{"compound": "SiO2 on Si(001)", "system": "B on Si's site with added H (charge 0; 3.5 Å into the Si from the interface; nearest its centre are B at 0.7 Å, H at 0.7 Å and Si at 2.3 Å) in a stack", "method": "PBEsol on HSE06 geometries", "remark": "atoms' shifts narrowly missed their lab check; one small model of the interface", "defect-induced Si 2p XPS binding energy shift in the initial-state approximation, averaged over the 3 atoms forming the lower-valued of 2 sets located 2.3 Å from the center of the defect [eV]": -0.09, "initial-state contribution to the defect-induced Si 2p binding-energy shift ΔEB of an individual atom 2.3 Å from the defect center (algebraically higher of 2 distinct shifts at that distance) [eV]": 0.63, "initial-state contribution to the defect-induced Si 2p binding-energy shift of an atom 3.5 Å from the defect's center [eV]": 0.11, "initial-state contribution to the defect-induced O 1s binding-energy shift of an atom 3.6 Å from the defect's center [eV]": 0.07, "defect-induced Si 2p XPS binding energy shift in the initial-state approximation for the one atom of the lower-valued of 2 types located 3.7 Å from the center of the defect [eV]": -0.04, "initial-state contribution to the defect-induced Si 2p binding-energy shift ΔEB of an individual atom 3.7 Å from the defect center (algebraically higher of 2 distinct shifts at that distance) [eV]": 0.08}